Simulation summary

At the DFT-HSE06 level, a complex of magnesium substituting for silicon and sulfur substituting for oxygen in quartz (SiO2) (No. 154) (in its lowest form at each charge) (remark: not checked against measurements) shows a defect relaxation volume in charge state -1 at E_F = E_VBM of 27.0 Å³ and a relaxation volume ΔV_rel of the -1 charge state, Fermi energy at the conduction band edge of 10.2 Å³.

At the LC-ωPBE-D3(BJ)/SMD//B3LYP-D4 level, the aqueous cleavage of the Ga-As bond of GaCl2(H2O)-AsH2 (a cluster model of GaAs) by OH⁻ (3 further explicit waters, etchant at 1 mol/L, an alternative to the lowest path found, hydrolysis) (remark: this method missed its lab check; the metal has fewer neighbors than in many solids, so may react far more easily than its film; the metal may hold too few waters; ωB97M-V's barriers on metals are below measured ones) shows a Gibbs energy of activation at 25 °C taken as the largest increase from the reactants or any preceding minimum of 103.3 kJ mol⁻¹.